First-principles data

HfO₂ (Pca2₁), lanthanum–scandium complex (La_Hf–Sc_Hf) by HSE (remark: the host may rearrange around La_Hf–Sc_Hf(0)) => Eb for neutral pair from neutral constituents (energy cost of separating the pair) 1.07 eV
sapphire (Al₂O₃), hafnium–hafnium complex (Hf_Al–Hf_Al) by r²SCAN (remark: some electrons of Hf_Al–Hf_Al(-3) may be the host's own; some electrons of Hf_Al(-2) may be the host's own) => Eb for (Hf_Al–Hf_Al)′′′ formed from Hf_Al′′ + Hf_Al′ (energy cost of separating the pair) 2.05 eV
quartz (SiO₂) (P3₂21), sulfur–vacancy complex (S_O–Va_Si) by r²SCAN (remark: S_O–v_Si(-4) may not be converged; v_Si(-4) may not be converged) => Eb for (S_O–Va_Si)′′′′ formed from S_O× + Va_Si′′′′ (energy cost of separating the pair) 1.48 eV
β-Ga2O3 (C2/m), Cl on O's site next to Li on Ga's site by PBE0 => Eb for (Cl_O–Li_Ga)• formed from Cl_O• + Li_Ga× (energy cost of separating the pair) 1.24 eV, Eb for (Cl_O–Li_Ga)× formed from Cl_O• + Li_Ga′ (energy cost of separating the pair) 1.55 eV, Eb for (Cl_O–Li_Ga)′ formed from Cl_O• + Li_Ga′′ (energy cost of separating the pair) 1.85 eV
diamond-cubic Ge, aluminum–aluminum complex (Al_Ge–Al_Ge) by r²SCAN => Eb for (Al_Ge–Al_Ge)′′ formed from Al_Ge′ + Al_Ge′ (energy cost of separating the pair) -0.83 eV
ZrHfO₄ (Pc), aluminum–silicon complex (Al_Hf–Si_Hf), an ordered alloy by HSE (remark: the host may rearrange around Al_Hf–Si_Hf(+1)) => Eb for (Al_Hf–Si_Hf)• formed from Al_Hf× + Si_Hf• (energy cost of separating the pair) 0.48 eV
monoclinic ZrO₂ (P2₁/c), gallium–scandium complex (Ga_Zr–Sc_Zr) by r²SCAN => Eb for (Ga_Zr–Sc_Zr)′′ formed from Ga_Zr′ + Sc_Zr′ (energy cost of separating the pair) -0.10 eV
β-Si₃N₄ (P6₃/m), germanium–titanium complex (Ge_Si–Ti_Si) by PBE0 (remark: Ge_Si–Ti_Si(-3) has rearranged away from the named sites; some electrons of Ge_Si–Ti_Si(-3) may be the host's own) => Eb for (Ge_Si–Ti_Si)′′′ formed from Ge_Si′′ + Ti_Si′ (energy cost of separating the pair) -0.59 eV
hexagonal GaN, vacancy–fluorine complex (Va_Ga–Fᵢ) by r²SCAN (remark: v_Ga–F_i(0) can rearrange into a lower defect; v_Ga–F_i can rearrange into a lower defect; F_i can rearrange into a lower defect) => Eb for (Va_Ga–Fᵢ)× formed from Va_Ga• + Fᵢ′ (energy cost of separating the pair) 2.73 eV
h-BN (P63/mmc), B on N's site next to B on N's site by HSE (remark: B_N(+1) may not be converged) => Eb for (B_N–B_N)• formed from B_N× + B_N• (energy cost of separating the pair) 3.37 eV
hafnon (HfSiO₄), phosphorus–titanium complex (P_Si–Ti_Hf) by HSE (remark: P_Si–Ti_Hf(-5) may not be converged; some electrons of P_Si(-3) may be the host's own) => Eb for (P_Si–Ti_Hf)′′′′′ formed from P_Si′′′ + Ti_Hf′′ (energy cost of separating the pair) -0.78 eV
zinc-blende InP, tin–tin complex (Sn_In–Sn_In) by HSE => Eb for (Sn_In–Sn_In)•• formed from Sn_In• + Sn_In• (energy cost of separating the pair) -0.29 eV
c-Si, carbon–zinc complex (C_Si–Zn_Si) by r²SCAN => Eb for (C_Si–Zn_Si)× formed from C_Si× + Zn_Si× (energy cost of separating the pair) 0.57 eV, Eb for (C_Si–Zn_Si)′ formed from C_Si× + Zn_Si′ (energy cost of separating the pair) 0.59 eV, Eb for (C_Si–Zn_Si)′′ formed from C_Si× + Zn_Si′′ (energy cost of separating the pair) 0.57 eV
wurtzite AlN, sulfur–nitrogen complex (S_N–Nᵢ) by HSE => Eb for Fermi energy at mid-gap (energy cost of separating the pair) 0.84 eV, Eb for neutral pair from neutral constituents (energy cost of separating the pair) 3.42 eV
4H-SiC (P63mc), Cl on C's site next to a vacancy of C by r²SCAN (remark: Cl_C–v_C(+1) has rearranged away from the named sites) => Eb for (Cl_C–Va_C)• formed from Cl_C• + Va_C× (energy cost of separating the pair) 3.03 eV
ZnGaInO₄ (P2/m), zinc divacancy (Va_Zn–Va_Zn), an ordered alloy by r²SCAN (remark: v_Zn–v_Zn can rearrange into a lower defect; the host may rearrange around v_Zn(+1); a lower state of v_Zn(+1) may be missing) => Eb for (Va_Zn–Va_Zn)′ formed from Va_Zn′′ + Va_Zn• (energy cost of separating the pair) 1.37 eV
bixbyite In₂O₃ (Ia3̄), carbon–fluorine complex (C_O–F_O) by HSE (remark: the host may rearrange around C_O–F_O(+5); C_O–F_O(+5) may not be converged; C_O(+6) may not be converged) => Eb for Fermi energy at mid-gap (energy cost of separating the pair) -1.23 eV
A-La₂O₃, yttrium–vacancy complex (Y_La–Va_La) by r²SCAN (remark: the host may rearrange around Y_La–v_La(-1); the host may rearrange around v_La(-1)) => Eb for (Y_La–Va_La)′ formed from Y_La× + Va_La′ (energy cost of separating the pair) 0.39 eV
anatase TiO2 (I41/amd), Al on Ti's site next to Y on Ti's site by r²SCAN => Eb for (Al_Ti–Y_Ti)′′ formed from Al_Ti′ + Y_Ti′ (energy cost of separating the pair) 0.02 eV
cubic BAs (F-43m), Si on As's site next to Si on B's site by r²SCAN => Eb for (Si_As–Si_B)× formed from Si_As′ + Si_B• (energy cost of separating the pair) 0.69 eV
rock-salt MgO, gallium–sodium complex (Ga_Mg–Na_Mg) by r²SCAN => Eb for (Ga_Mg–Na_Mg)× formed from Ga_Mg• + Na_Mg′ (energy cost of separating the pair) 0.46 eV, Eb for (Ga_Mg–Na_Mg)′′ formed from Ga_Mg′ + Na_Mg′ (energy cost of separating the pair) -0.30 eV
wurtzite ZnO, sodium–silicon complex (Na_Zn–Si_Zn) by r²SCAN (remark: a level of Na_Zn may be missing) => Eb for (Na_Zn–Si_Zn)• formed from Na_Zn′ + Si_Zn•• (energy cost of separating the pair) 1.11 eV
zinc-blende GaAs, sulfur–zinc complex (S_As–Zn_Ga) by HSE => Eb for Fermi energy at the valence band edge (energy cost of separating the pair) 0.58 eV, Eb for Fermi energy at mid-gap (energy cost of separating the pair) 0.58 eV, Eb for Fermi energy at the conduction band edge (energy cost of separating the pair) 0.58 eV, Eb for neutral pair from neutral constituents (energy cost of separating the pair) 1.93 eV
rutile GeO2 (P42/mnm), N on O's site next to Si on Ge's site by HSE (remark: N_O–Si_Ge(+5) may not be converged; N_O(+5) can rearrange into a lower defect; N_O(+5) may not be converged; the host may rearrange around N_O(+5)) => Eb for Fermi energy at the valence band edge (energy cost of separating the pair) 1.84 eV